Within r2SCAN, Zr<sub>6</sub>PdZn (space group I4/mmm) is found to have a modulus of elasticity in shear of 44 GPa and a modulus of elasticity of 117 GPa. Within r2SCANh, Dy(OH)<sub>2</sub>Br (space group P2<sub>1</sub>/m) (remark: 4f moments left out) is found to have a net magnetic moment μ of 0.00 μ_B/atom. Ba2Ta15O32 (space group R-3) was studied in r2SCAN, where its compression modulus equals 146 GPa. Within PBE0, of the electrons alone, at long wavelengths, calcium orthogermanate (space group Pnma) is found to have a birefringence magnitude of 0.046 and an optical refractive index of 1.690.